Calculated properties

crystal & system & method & result \\
\hline
exit-channel complex of the gas-phase NiCl$_2$ + AlH$_3$ → NiHCl + AlH$_2$Cl ligand exchange & multiplicity = 3 & ωB97X-D3(BJ) & bond order (Mayer) of the additional Cl···Al bonding interaction between the reactants 0.81; Hirshfeld charge of the first reactant fragment -0.04 e; net spin population on the first reactant fragment 1.79 \\
product-side complex on the gas-phase ligand-exchange pathway from IrCl3 + AlH3 to IrHCl2 + AlH2Cl & triplet spin state & ωB97X-D3(BJ) & bond order (Mayer) of the additional Cl···Al bonding interaction between the reactants 0.81; Hirshfeld charge of the first reactant fragment -0.21 e; net spin population on the first reactant fragment 1.92 \\
the product complex of the gas-phase ligand exchange RuCl2(CO)3 + AlH3 → RuHCl(CO)3 + AlH2Cl & singlet & ωB97X-D3(BJ) & bond order (Mayer) of the additional Cl···Al bonding interaction between the reactants 0.74; Hirshfeld charge of the first reactant fragment -0.02 e \\
exit-channel complex of the gas-phase TiCl$_4$ + AlH$_3$ → TiHCl$_3$ + AlH$_2$Cl ligand exchange & spin-zero state & ωB97X-D3(BJ) & bond order (Mayer) of the additional Cl···Al bonding interaction between the reactants 0.71; Hirshfeld charge of the first reactant fragment -0.11 e \\